Computed values

| Formula | Symmetry | Case | Functional | Remark | Result |
|---|---|---|---|---|---|
| MoC | P-6m2 | interstitial F, under 1 bar each of HF and H2, if no compound forms | PBEsol on rescaled r2SCAN geometries | not checked against measurements | log₁₀ solubility of F (F/host atomic ratio) at 100 °C -72.7; log₁₀ solubility of F (F/host atomic ratio) at 400 °C -42.3; log₁₀ solubility of F (F/host atomic ratio) at 800 °C -28.1 |
| cubic NiSi2 | #225 | F in an interstitial position, under 1 bar of F2, if no compound forms | r2SCAN meta-GGA | not checked against measurements | log₁₀ solubility of F (F/host atomic ratio) at 400 °C -2.1; log₁₀ solubility of F (F/host atomic ratio) at 800 °C -2.8 |
| tetragonal Ta4N3 | #139 | F in an interstitial position, under 1 bar of F2, if no compound forms | r2SCAN+rVV10 on rescaled r2SCAN geometries | not checked against measurements | log₁₀ solubility of F (F/host atomic ratio) at 100 °C -4.0; log₁₀ solubility of F (F/host atomic ratio) at 400 °C -4.0; log₁₀ solubility of F (F/host atomic ratio) at 800 °C -4.0 |
| Hf | P63/mmc | F trapped at a vacancy, vacancies in equilibrium, under 1 bar each of HF and H2, if no compound forms | RPBE on rescaled r2SCAN geometries | not checked against measurements | log₁₀ solubility of F (F/host atomic ratio) at 100 °C -17.4; log₁₀ solubility of F (F/host atomic ratio) at 400 °C -11.2; log₁₀ solubility of F (F/host atomic ratio) at 800 °C -8.3 |
| cubic VC | #225 | F in an interstitial position, F takes a site of C and pushes that atom out, under 1 bar of F2, if no compound forms | PBEsol on rescaled r2SCAN geometries | not checked against measurements; run without spin, though r2SCAN would give the crystal moments | log₁₀ solubility of F (F/host atomic ratio) at 100 °C -6.4; log₁₀ solubility of F (F/host atomic ratio) at 400 °C -5.1; log₁₀ solubility of F (F/host atomic ratio) at 800 °C -4.5 |